DFT results

one iridium atom incorporated on the molybdenum sublattice of Mo3Si at 0.6 Å below the silicon-terminated (110) face
functional: rev-vdW-DF2
signed vertical distance of Ir above the clean slab's top atoms: -0.64 Å
distance of Ir from the ideal lattice position: 0.23 Å
minimum Ir–Si interatomic distance: 2.51 Å
minimum Ir–Mo interatomic distance: 2.63 Å
Bader effective charge of Ir: -0.91 e
maximum relaxation distance of any host atom: 0.07 Å

single Ir_Mo defect on a site 2.3 Å under the stepped (321) surface of Mo
functional: rev-vdW-DF2
signed vertical distance of Ir above the clean slab's top atoms: -2.36 Å
distance of Ir from the ideal lattice position: 0.04 Å
minimum Ir–Mo interatomic distance: 2.66 Å
Bader effective charge of Ir: -1.08 e
maximum relaxation distance of any host atom: 0.12 Å

Ir in place of one Al atom 4.4 Å below the Al/Ir-terminated IrAl(110) surface
functional: rev-vdW-DF2
signed vertical distance of Ir above the clean slab's top atoms: -4.36 Å
distance of Ir from the ideal lattice position: 0.04 Å
interatomic distance between Ir and the closest other Ir: 2.61 Å
minimum Ir–Al interatomic distance: 2.95 Å
Bader effective charge of Ir: -0.28 e
maximum relaxation distance of any host atom: 0.10 Å

Ir_Mo in MoSi2(10-11) (hexagonal, Si termination, site depth 2.4 Å)
functional: rev-vdW-DF2
signed vertical distance of Ir above the clean slab's top atoms: -2.48 Å
distance of Ir from the ideal lattice position: 0.15 Å
minimum Ir–Si interatomic distance: 2.49 Å
minimum Ir–Mo interatomic distance: 3.02 Å
Bader effective charge of Ir: -1.28 e
maximum relaxation distance of any host atom: 0.38 Å